Calculated properties

r²SCAN+rVV10//rev-vdW-DF2 run on C6H6* + O* → cyclo[CCHCHCHCHCH]* + OH* on the Ru(10-11) surface (remark: not checked against measurements) finished: Δ_rE for separately adsorbed species = 0.50 eV
r²SCAN+rVV10//rev-vdW-DF2 run on dissociation of adsorbed Mo(CH3)Cl into adsorbed Mo(CH3) and Cl on Mo(110) (remark: this method puts whole depositions too far uphill) finished: Δ_rE for separately adsorbed species = 0.27 eV
rev-vdW-DF2//r²SCAN+rVV10 run on NH2-functionalized α-cristobalite SiO2(101) (4.9 groups nm⁻²), reaction BuSH → SBu* + H* (by S-H scission, opening one of the surface's Si-O bonds; BuSH = butanethiol), 1.63 nm² of surface per supercell (remark: not checked against measurements; the slab has a lower form; the surface is metastable, as it has a lower form) finished: ΔE_rxn (separated reactants → adsorbed products) = 1.26 eV